First-principles data

Task: estimate the r2SCAN result for CaSn₂ (space group Cmmm).
Answer: density of states at the Fermi energy 0.37 per eV per atom

Q: What does r2SCAN give for Nb₅RuIr₄ (space group P4/mmm)?
A: The density of states at the Fermi energy is 0.84 per eV per atom.